First-principles data

Crystal; Symmetry; System; Functional; Remark; Result
interstitial H in amorphous In-Ga-Zn oxide (In:Ga:Zn = 1:1:2); -; 162-atom sample no. 3; HISS + transition-state theory with r2SCAN prefactors; "a learned potential made the glass; the activation energy is too high, to judge by measurements"; "log10 diffusion coefficient (cm²/s) of the defect with charge +1 at T = 100 °C -15.3; log10 diffusion coefficient (cm²/s) of the defect with charge +1 at T = 200 °C -12.5; log10 diffusion coefficient (cm²/s) of the defect with charge +1 at T = 300 °C -10.7; log10 diffusion coefficient (cm²/s) of the defect with charge +1 at T = 400 °C -9.4"
AlTa2C; #194; Mn replacing C; RPBE on r2SCAN geometries; not checked against measurements; defect formation energy of dissolved Mn, carbon chemical potential from diamond, Mn from its bulk 5.61 eV